DFT results

crystal	case	method	WBI of the Si–As bond to the leaving group	net atomic charge of the silicon centre from intrinsic atomic orbitals [e]	leaving-arsenic IAO charge [e]	Wiberg index of the Si–O bond just formed
second intermediate in the aqueous cleavage of the Si-As bond of SiF3-AsH2 (a cluster model of arsenic-doped silicon) by HF	3 further explicit waters, etchant at 1 mol/L, associative path; at this point: adduct	ωB97M-V/SMD//B3LYP-D4	0.79	1.74	-0.24	0.32